DFT results

Sc3CrC4 [Immm] by Meep, on r2SCAN+rVV10 → wire-grid extinction ratio at 248 nm 34.7 dB, wire-grid transmittance at 248 nm 44 %
Zr3Ni4As4 [Pm, monoclinic], gap: HSE06, wavelength: 248, period: 100, width: 30, height: 150 by Meep, on PBEsol → wire-grid extinction ratio at 248 nm 33.3 dB, wire-grid transmittance at 248 nm 45 %
UNi4Cu [F-43m, cubic] by Meep, on r2SCAN → wire-grid extinction ratio at 248 nm 28.7 dB, wire-grid transmittance at 248 nm 48 %
MgV2O6 [P-1, triclinic] by Meep, on r2SCAN+U with the gap of HSE06 → wire-grid extinction ratio at 248 nm 22.4 dB, wire-grid transmittance at 248 nm 47 %
NaMgBi2 [I4/mmm] by Meep, on r2SCAN → wire-grid extinction ratio at 248 nm 21.9 dB, wire-grid transmittance at 248 nm 48 %
CoAsS [Pmn2_1, orthorhombic] by Meep, on r2SCAN with the gap of HSE06 → wire-grid extinction ratio at 248 nm 36.9 dB, wire-grid transmittance at 248 nm 45 %
Fe15O16 [P1] by Meep, on r2SCAN+U with the gap of HSE06 → wire-grid extinction ratio at 248 nm 15.8 dB, wire-grid transmittance at 248 nm 59 %
Sc8As4S3 [R-3m, rhombohedral] by Meep, on r2SCAN → wire-grid extinction ratio at 248 nm 29.4 dB, wire-grid transmittance at 248 nm 44 %
Y3GaO [Cmcm, orthorhombic] by Meep, on r2SCAN → wire-grid extinction ratio at 248 nm 19.5 dB, wire-grid transmittance at 248 nm 44 %
SrZnBi2 [I4/mmm] by Meep, on r2SCAN → wire-grid extinction ratio at 248 nm 25.2 dB, wire-grid transmittance at 248 nm 52 %
Ca3SnTe4 [R-3m, rhombohedral], gap: HSE06, wavelength: 248, period: 100, width: 30, height: 150 by an index that was given by hand (remark: with an index that was given by hand) → wire-grid extinction ratio at 248 nm 39.2 dB, wire-grid transmittance at 248 nm 43 %, film's refractive index n at 248 nm 2.55, film's extinction coefficient k at 248 nm 1.87
anti-CdI2-type Ti2O by Meep, on r2SCAN+D4 → wire-grid extinction ratio at 248 nm 22.7 dB, wire-grid transmittance at 248 nm 49 %
Ca3Au2Bi2 [Cmmm, orthorhombic], gap: HSE06, wavelength: 248, period: 100, width: 30, height: 150 by Meep, on PBEsol → wire-grid extinction ratio at 248 nm 18.8 dB, wire-grid transmittance at 248 nm 43 %
Li5Cu2Ni3O10 [P-1, triclinic], gap: HSE06, wavelength: 248, period: 100, width: 30, height: 225 by Meep, on r2SCAN with the gap of HSE06 → wire-grid extinction ratio at 248 nm 50.7 dB, wire-grid transmittance at 248 nm 30 %
TbFeO3 [Pnma, orthorhombic] by Meep, on r2SCAN+U with the gap of HSE06 → wire-grid extinction ratio at 248 nm 26.1 dB, wire-grid transmittance at 248 nm 44 %
FeSbO4 [Cmmm, orthorhombic] by Meep, on r2SCAN+U with the gap of HSE06 → wire-grid extinction ratio at 248 nm 19.3 dB, wire-grid transmittance at 248 nm 54 %
murdochite-type Ni6MnO8 [Fm-3m, cubic] by Meep, on r2SCAN+U with the gap of HSE06 → wire-grid extinction ratio at 248 nm 21.6 dB, wire-grid transmittance at 248 nm 43 %
Cu7Ag [Fm-3m, cubic] by Meep, on r2SCAN → wire-grid extinction ratio at 248 nm 21.8 dB, wire-grid transmittance at 248 nm 45 %
TmAsSe [P4/nmm, tetragonal], gap: HSE06, wavelength: 248, period: 100, width: 30, height: 225 by Meep, on r2SCAN+rVV10 → wire-grid extinction ratio at 248 nm 60.1 dB, wire-grid transmittance at 248 nm 27 %
Sr2FeO3 [Immm, orthorhombic] by Meep, on r2SCAN with the gap of HSE06 → wire-grid extinction ratio at 248 nm 18.0 dB, wire-grid transmittance at 248 nm 56 %
SmCrO4 [I4_1/amd, tetragonal] by Meep, on r2SCAN → wire-grid extinction ratio at 248 nm 18.1 dB, wire-grid transmittance at 248 nm 56 %
Sr3Cu4As4 [Immm] by Meep, on r2SCAN → wire-grid extinction ratio at 248 nm 29.6 dB, wire-grid transmittance at 248 nm 45 %
lepidocrocite (FeO2H) [Cmcm, orthorhombic] by Meep, on r2SCAN+U with the gap of HSE06 → wire-grid extinction ratio at 248 nm 22.2 dB, wire-grid transmittance at 248 nm 51 %
Mg7Pd2Ga2 [C2/m, monoclinic] by Meep, on r2SCAN → wire-grid extinction ratio at 248 nm 14.6 dB, wire-grid transmittance at 248 nm 44 %